First-principles data

| Formula | Symmetry | System | Functional | Cell volume per atom [A^3/atom] |
|---|---|---|---|---|
| tetragonal Sc$_{2}$AuTl | P4/mmm | - | HISS+SOC | 21.1 |
| rhombohedral ordered SnSi$_{2.5}$Ge$_{0.5}$C$_{3}$ | R3m | under 2.5 GPa | PBEsol | 12.9 |